Calculated properties

Formula	Symmetry	Theory	Electron effective mass [m_e]
C6H9ClN2O6P2	P-1	r2SCAN+rVV10	10.00
In5Cl4F3	C2/m	r2SCAN+rVV10	0.54
Na2BaSnTe4	I-42m	r2SCAN+rVV10	0.37
C4H3KN2O2S	P2/c, no. 13	r2SCAN+rVV10	8.40